Simulation summary

* RbSbS3 in P21, (012) surface: r2SCAN+rVV10 γ_surf 0.33 J/m^2
* ZnTi2Ge3 (001) in #38: DFT (r2SCAN) γ_surf 1.12 J/m^2
* MoTa (010) in #65: DFT (r2SCAN) γ_surf 2.72 J/m^2
* Ba2CuIrO6 in I4/m, (112) surface: DFT (r2SCAN) γ_surf 0.89 J/m^2
* Ir2Ac5O12 (001) in #12: DFT (r2SCAN) γ_surf 0.58 J/m^2
* Sn2In2CuAgS8 (100) in #20: r2SCAN+rVV10 (remark: may be polar) γ_surf 0.72 J/m^2
* Ni6MgSi4 (30-31) in #187, spin polarisation off: DFT (r2SCAN) γ_surf 1.61 J/m^2
* Ag3AsSe4 (010) in #31: r2SCAN+rVV10 γ_surf 0.27 J/m^2
* Mo8ClF47 (112) in #107: r2SCAN+rVV10 γ_surf 0.03 J/m^2
* PbCaSr (101) in #62: DFT (r2SCAN) γ_surf 0.66 J/m^2
* AlGa2Fe6 (10-2) in #12: DFT (r2SCAN) γ_surf 2.09 J/m^2
* Mg3TeSe2 (33-1) in #9: r2SCAN+rVV10 γ_surf 0.57 J/m^2